V_O with 2 added H near the a-Al₂O₃/a-SiO₂ interface (1.7 Å into the amorphous SiO2 from interface 1) was studied in HSE06 (remark: one site in one model; the passivant doesn't stay bonded at the defect; includes a wider rearrangement of the stack; an unsure charge correction; not checked against measurements), where its −ΔE for the capture of 2 free H atoms, EF at the VBM of a-Al₂O₃ equals 9.15 eV.
Within r2SCAN, a threefold-coordinated Si atom with one dangling bond and three Si neighbours, near the interface between Al₂O₃ and Si(001) (0.5 Å into the Si from interface 2, the lower (001) face of Si against Al2O3, total charge 0, reaction: among the atoms of Si-Cl + H2O, a step that breaks Si-Cl, Al-O and O-H and forms Si-O, Al-Cl and O-H) (remark: one path at one site in one model; a more direct path may be much lower; not checked against measurements) is found to have a transition-state energy relative to the isolated neutral passivated site and gas-phase H₂O of 0.62 eV.
Within r2SCAN + T-matrix and Boltzmann transport, Fe on In's site in ZnInGaO4 (space group R3m) (ordered model, charge +1, 4 unpaired electrons, no free-carrier scattering, 1e20 defects/cm³) (remark: this method missed its lab check on dopants that give free carriers; the defect's scattering is probably a little low; leaves out scattering by the defect's spin or reorientation; the change in the bonds probably reaches beyond the atoms calculated; the real, disordered material conducts heat much less well) is found to have a 300 K lattice thermal conductivity k⊥c of 22.3 W/mK and a lattice thermal conductivity along the c axis at 300 K of 15.1 W/mK.
Within PBEsol on HSE06 geometries, an O vacancy (charge 0; 5.9 Å into the monoclinic HfO2 from the interface; nearest its centre are Hf at 2.0 Å, Hf at 2.0 Å and Hf at 2.1 Å) in a stack of monoclinic HfO₂(001)/amorphous SiO₂ stack (remark: atoms' shifts narrowly missed their lab check; one small model of the interface) is found to have a defect-induced O 1s core-level binding energy shift (initial-state approximation, mean of 3 atoms at 2.9 Å from the defect centre) of 0.04 eV, an initial-state O 1s XPS shift produced by the defect at a single atomic site 3.0 Å from its center of 0.00 eV, an initial-state O 1s XPS shift produced by the defect at a single atomic site 3.3 Å from its center of 0.00 eV, an initial-state O 1s XPS shift produced by the defect at a single atomic site 3.5 Å from its center of -0.01 eV, an initial-state Hf 4f XPS shift produced by the defect at a single atomic site 3.5 Å from its center of 0.00 eV and an initial-state Hf 4f XPS shift produced by the defect at a single atomic site 3.7 Å from its center of 0.03 eV.
Within r2SCAN, the Be–vacancy complex (BeGa–VGa) in GaAs (charge -1, Cs symmetry, local vibrational mode: the 2nd highest of 3) (remark: the ground state's spin is unsure; a nearby empty level may soften the modes too much) is found to have a harmonic frequency of 466 cm-1 and a harmonic wavenumber for a supercell of 64 lattice sites with single-k-point sampling of 470 cm-1.
the reaction Ni(Me-amd)2* → Ni(Me-amd)* + Me-amd* on Al/Ni-terminated NiAl(110) precovered with 2.4 Me-amd per nm² (1.64 nm² cell, Me-amd: N,N'-dimethylacetamidinate) was studied in rev-vdW-DF2 (remark: this method missed its lab check on clean surfaces' barriers; an adsorbed state may be short-lived; the barrier may be far too high, as the path may not begin at the reactant's lowest pose; the saddle has no imaginary mode on a rigid slab), where its activation energy from the adsorbed reactant equals 0.62 eV.
Ca-doped Σ5 (210)[001] symmetric tilt grain boundary of bcc Mo (substituting for Mo 0.3 Å from the boundary plane, one solute atom per 0.89 nm²) was studied in r2SCAN (remark: this method missed its lab check), where its energy change on moving the solute from a substitutional site in bulk Mo to the segregation site equals -0.53 eV.
Within HSE06, the Al–B complex (AlSi–BSi) in beta-Si₃N₄ (space group P6₃/m) (charge -1, spin 1/2, about Cs symmetry, nucleus: Si with 4 N at 1.71 to 1.78 Å, 1.78 Å from the atom with the most spin) is found to have an atomic spin population (Voronoi partitioning) of 0.006 electrons, a PAW-sphere s spin population of the atom of -0.003 electrons, a spin-up minus spin-down p occupation in the atom's PAW sphere of -0.006 electrons and a d-orbital spin population in the atom's PAW sphere of 0.007 electrons.
Within PBEsol ΔSCF on r2SCAN+rVV10 geometries, a C atom (in a molecule with no bond to the surface; bonded to H and 2 C; one of 2 alike) of intact adsorbed pyrrole on bare Cu(111) (coverage 1.14 per nm²) (remark: its lab check passed, but had no case like this; a charge-transfer final state, so the main line may lie higher) is found to have a C 1s binding energy (referenced to the Fermi level, calibrated to one measured line) of 284.59 eV.
polar orthorhombic (Pca21) ZrO2 with Er on 6.25% of the cation sites and compensating vacancies on 1.56% of the O sites (clamped to the polar phase's (001) plane at +2% biaxial strain, in its own lowest orientation, one quasi-random Zr30Er2O63 cell) was studied in LDA (remark: not checked against measurements), where its pseudocubic lattice parameter, shortest axis equals 4.962 Å, its second-longest pseudocubic lattice parameter equals 5.131 Å and its largest pseudocubic lattice parameter equals 5.324 Å.
A Ga atom (bonded to 4 O; 3.41 Å from the defect) at an O vacancy holding one H (charge +1; as H on metal; the missing O was bonded to 1 In and 2 Ga; nearest metals Ga at 1.8 Å, In at 2.2 Å, Ga at 2.5 Å, Ga at 3.4 Å and Ga at 3.8 Å) in amorphous In-Ga-Zn oxide (In:Ga:Zn = 2:3:1) was studied in r2SCAN (remark: not checked against measurements; a learned potential made the glass; without the cell's charged background, about 0.2 eV higher per unit of positive charge; with the core hole its sign may differ), where its Ga 1s binding energy shift in the initial-state approximation, relative to the Ga mean in the pristine film equals -0.09 eV and its initial-state ΔBE(Ga 1s) vs. the same atom without the defect equals -0.21 eV.
An In atom (bonded to 5 O; to 6 O without the defect; 2.62 Å from the defect) at interstitial H (charge +1; as a hydroxyl; nearest metals In at 2.6 Å, In at 2.6 Å, In at 2.6 Å, In at 2.8 Å and In at 3.2 Å) in non-crystalline In-Ga oxide of metal composition In:Ga = 3:1 was studied in HSE06 on r2SCAN geometries (remark: such values missed their lab check, which had only other elements; a learned potential made the glass; includes a lasting rearrangement of the glass), where its indium-115 quadrupolar coupling C_Q equals 199 MHz.
an extra Ba atom in porous organosilicate glass (SiCOH) with two methyl groups to three Si (charge +2, mean over cells) was studied in r2SCAN+rVV10 on r2SCAN geometries (remark: not checked against measurements; the glass is a bond-switching model), where its diffusion barrier for 10 Å of travel starting at the global-minimum site equals 1.53 eV.
the reaction Ru(cymene)(chd)* → Ru(cymene)* + chd* on Ru(0001) precovered with 7.5 O per nm² (1.59 nm² cell, chd: 1,3-cyclohexadiene, cymene: p-cymene) was studied in harmonic transition-state theory on RPBE//rev-vdW-DF2 (remark: the path may rise further; only an estimate, as no saddle converged; may be too fast, as any rise to the separated fragments isn't counted), where its log10 of the reactive sticking probability at 300 °C, assuming no blocking by the layer equals -19.1.
gaseous Ti(NMe2)2(OH) (name: bis(dimethylamido)(hydroxo)titanium) was studied in G0W0@ωB97X-D3(BJ)//ωB97X-D3(BJ) (remark: not checked against measurements), where its vertical ionization energy from occupied level 19 (counted from the HOMO, degenerate levels as one) equals 29.4 eV.
Within rev-vdW-DF2, OH on S's site in free-standing monolayer GeS (puckered) (remark: not checked against measurements) is found to have a formation energy when neutral (from O2 gas, H2 gas and α-S) of -0.69 eV.
Within RPBE//rev-vdW-DF2, the decomposition of SiH₂I₂* into SiH₂I* and I* over Si-terminated C54 TiSi₂(111) with CH₃CH(CH₃)O preadsorbed at 4.4 × 10¹⁴ cm⁻² (1.36 nm² cell) (remark: not checked against measurements; the surface itself rearranges; the layer rearranges into a lower form than its reference; an adsorbed state may be short-lived; the layer rearranges into a higher form than its reference, and a lower one may exist; the layer has a lower arrangement that the search missed; the search may have missed a lower arrangement of the layer) is found to have a ΔE of reaction with adsorbates at infinite separation of 2.07 eV.
the reaction Ti(CH3CH(CH3)O)4* + H* → Ti(CH3CH(CH3)O)3* + CH3CH(CH3)OH* on Si/Ti-terminated Ti5Si3(0001) was studied in RPBE//rev-vdW-DF2 (remark: this method puts whole depositions too far uphill; the program warned about an electronic state), where its ΔE of reaction with adsorbates at infinite separation equals 1.10 eV.
an extra H atom in amorphous W2C (in one cell, at the highest saddle of the easiest endless path, with nearby atoms W 1.75, W 1.84, W 2.12 Å away, without zero-point energy) was studied in RPBE on rescaled r2SCAN geometries (remark: not checked against measurements; for H in metallic glasses such barriers are mostly above the measured ones; a learned potential made the glass), where its permeation activation energy EP per atom with respect to H₂ gas equals 0.95 eV and its energy barrier to diffusion E_diff equals 0.79 eV.
The Lu–Ti complex (LuHf–TiHf) in monoclinic HfO₂ (space group P2₁/c) (charge +2, spin 3/2, about C1 symmetry, nucleus: Lu with 7 O at 2.14 to 2.29 Å, part of the defect, 3.89 Å from the atom with the most spin) was studied in DD-PBE0 on HSE06 geometries (remark: the isotropic part lacks core polarization), where its isotropic ¹⁷⁵Lu hyperfine coupling a equals -12.8 MHz and its anisotropic ¹⁷⁵Lu hyperfine constant b (A∥ = a + 2b) equals -0.35 MHz.
hafnium diffusion along the Σ5 (210)[001] symmetric tilt grain boundary in fcc rhodium was studied in PBEsol (remark: the same calculation in r2SCAN missed its lab check), where its Q along [12̄0] (formation + migration) equals 2.71 eV.
The F–vacancy complex (FTe–VCd) in CdTe (charge -1, Cs symmetry, atom: the defect's F, with 2 Cd as neighbours) was studied in r2SCAN, where its largest eigenvalue of the on-site force-constant matrix (all other atoms held fixed) equals 7.88 eV/Å², its intermediate principal value of the onsite force-constant tensor Φii (all other atoms clamped) equals 1.88 eV/Å² and its on-site force constant along the softest direction (all other atoms fixed) equals 0.95 eV/Å².
Within transition-state theory with Eckart tunneling on PBE0-D3(BJ)//ωB97X-D3(BJ), the gas-phase addition CrO2Cl2 + SiH2Cl2 → CrO(SiH2ClO)Cl3 (remark: not checked against measurements; part of the path wasn't followed, so the barrier may be higher; may be far slower at low pressure) is found to have a log₁₀[k∞(100 °C)/(cm³ molec⁻¹ s⁻¹)] of -30.6, a log₁₀[k∞(200 °C)/(cm³ molec⁻¹ s⁻¹)] of -27.3, a log₁₀[k∞(300 °C)/(cm³ molec⁻¹ s⁻¹)] of -25.1 and a log₁₀[k∞(400 °C)/(cm³ molec⁻¹ s⁻¹)] of -23.6.
Within binary-encounter-Bethe (BEB) theory on G0W0 levels//ωB97X-D3(BJ), gaseous Mg(NH2)(OiPr) (name: amido(isopropoxo)magnesium) (remark: not checked against measurements) is found to have a Maxwellian-averaged ionization rate coefficient at an electron temperature of 2 eV of 5.3e-16 m³/s, a Maxwellian-averaged ionization rate coefficient at an electron temperature of 3 eV of 3.9e-15 m³/s, a Maxwellian-averaged ionization rate coefficient at an electron temperature of 5 eV of 2.4e-14 m³/s and a Maxwellian-averaged ionization rate coefficient at an electron temperature of 10 eV of 1.2e-13 m³/s.